DFT results

formula & symmetry & method & result \\
\hline
SnSb2 & P-3m1 & DFT (PBEsol) & net spin moment 0.00 Bohr magnetons per atom \\
Rh-Ga compound RhGa3 & Cmcm, #63 & r2SCAN+D4 & ρλ along the worst axis 18.0 10⁻¹⁶ Ω m²; plasma frequency ratio (largest/intermediate) 1.1 \\
BaNiCuP2 & I-4m2 & DFT (PBEsol) & volume 18.0 Å3/atom \\
Ba2NdSbO6 & R-3 & r2SCAN meta-GGA & ε(0) 22.2 \\